First-principles data

compound & symmetry & case & functional & remark & result \\
\hline
Ta$_5$Ru$_6$Pt & C2/m & neutral Ru vacancy (V$_{\mathrm{Ru}}$) (next to 1 Pt, 5 Ru and 7 Ta), supercell size: 24 atoms, reference: pure elements & HSE06 hybrid DFT & doubtful: it includes the strain energy of another functional's geometry & energy of formation 2.5 eV \\
Zr$_3$N$_4$ & R$\bar{3}$m & neutral N vacancy (V$_{\mathrm{N}}$) (4-fold site), 28-atom simulation cell, N-rich chemical potentials & HSE06 hybrid DFT & doubtful: it includes the strain energy of another functional's geometry & energy of formation 2.6 eV \\
Pt$_4$Ag & R$\bar{3}$m & neutral Pt vacancy (V$_{\mathrm{Pt}}$) (next to 12 Pt), 35-atom simulation cell, Ag-rich chemical potentials & HSE06 hybrid DFT & doubtful: it includes the strain energy of another functional's geometry & energy of formation 0.6 eV \\
monoclinic Sr$_2$SiO$_4$ & - & Hf atom occupying a Sr lattice site (Hf$_{\mathrm{Sr}}$) (8-fold site), site fraction 1/8 & BLYP & doubtful: differences from other cells or methods may come from unequal k-meshes, smearings or other settings & max. atomic spin moment m$_s$ 1.018 Bohr magnetons \\